Computed values

hydroxylated α-Al2O3(1-102), with 4.1 terminal OH and 4.1 bridging OH per nm², after adsorbing 6.6 HF per nm², 1.22 nm² cell / r2SCAN+rVV10 (remark: a rebuilt layer, which a real surface needn't reach; the starting surface has a lower form) / N$_{broken}$ (back bonds, per cell) 5
initially bare 4H-SiC(11-20), after adsorbing 3.7 S per nm², 1.07 nm² cell / r2SCAN+rVV10 / N$_{broken}$ (back bonds, per cell) 0
diamond(100)-(2×1), with one H on each dimer atom, after replacing 1.0 H per nm² by Br, 1.01 nm² cell / r2SCAN+rVV10 / N$_{broken}$ (back bonds, per cell) 0
H-covered GaAs(110) at a coverage of 8.9 H atoms/nm², starting from the clean surface, 1.35 nm² cell / r2SCAN+rVV10 / N$_{broken}$ (back bonds, per cell) 0
rhodium (111) surface, bare before adsorption, with 1.3 × 10¹⁴ F atoms/cm² adsorbed, 0.75 nm² cell / r2SCAN+rVV10 (remark: its electronic state is in doubt; r2SCAN+rVV10's magnetism here may be an artefact) / N$_{broken}$ (back bonds, per cell) 0
initially bare tetragonal SrTiO3(001), TiO2-ended, after replacing 9.9 O per nm² by S, 1.21 nm² cell / r2SCAN+rVV10 (remark: a rebuilt layer, which a real surface needn't reach) / N$_{broken}$ (back bonds, per cell) 20
H-covered ZrN(100) at a coverage of 28.6 H atoms/nm², starting from the clean surface, 0.84 nm² cell / r2SCAN+rVV10 (remark: a rebuilt layer, which a real surface needn't reach) / N$_{broken}$ (back bonds, per cell) 12
initially bare Nb(110), after adsorbing 6.5 N per nm², 0.92 nm² cell / r2SCAN+rVV10 (remark: a rebuilt layer, which a real surface needn't reach) / N$_{broken}$ (back bonds, per cell) 2
anatase TiO$_2$(101), fluorinated (5.2 terminal + 5.2 bridging F nm⁻²), with 5.2 O nm⁻² each exchanged for 2 F, 1.16 nm² cell / r2SCAN+rVV10 (remark: a rebuilt layer, which a real surface needn't reach) / N$_{broken}$ (back bonds, per cell) 24
iridium (100) surface, bare before adsorption, with 3.4 × 10¹⁴ O atoms/cm² adsorbed, 1.18 nm² cell / r2SCAN+rVV10 / N$_{broken}$ (back bonds, per cell) 0
aluminum (100) surface, bare before adsorption, with 12.6 × 10¹⁴ N atoms/cm² adsorbed, 1.27 nm² cell / r2SCAN+rVV10 (remark: a rebuilt layer, which a real surface needn't reach) / N$_{broken}$ (back bonds, per cell) 54
β-Si3N4(10-10) with 4.5 NH2 and 4.5 NH per nm², after replacing 1.5 NH2 per nm² by F, 1.32 nm² cell / r2SCAN+rVV10 / N$_{broken}$ (back bonds, per cell) 0
gold (111) surface, bare before adsorption, with 3.4 × 10¹⁴ O atoms/cm² adsorbed, 0.87 nm² cell / r2SCAN+rVV10 (remark: a rebuilt layer, which a real surface needn't reach) / N$_{broken}$ (back bonds, per cell) 6
rearranged F-bearing amorphous HfO$_2$ surface at an adsorbed HF coverage of 5.0 nm⁻², 1.20 nm² cell / r2SCAN+rVV10 (remark: a rebuilt layer, which a real surface needn't reach; one patch of a glass that a learned potential made) / N$_{broken}$ (back bonds, per cell) 8